Simulation summary

Nb2Ag (Fmmm, no. 69), keeping the Nb2Cu lattice by SevenNet-0 (machine-learned potential) -> lowest Γ-point phonon frequency excluding acoustic modes (imaginary reported as negative) 73.83 1/cm
Sn7C (P-43m, no. 215), sheared by +4.5% between the [001] and [110] axes by LDA -> lowest Γ-point phonon frequency excluding acoustic modes (imaginary reported as negative) 45.23 1/cm
LaAgO (P4/nmm, no. 129) by SevenNet-0 (machine-learned potential) -> lowest Γ-point phonon frequency excluding acoustic modes (imaginary reported as negative) 32.87 1/cm
epsilon-FeSi (P213, no. 198), (001) biaxial strain, ε = +2% by r2SCAN -> lowest Γ-point phonon frequency excluding acoustic modes (imaginary reported as negative) 218.4 1/cm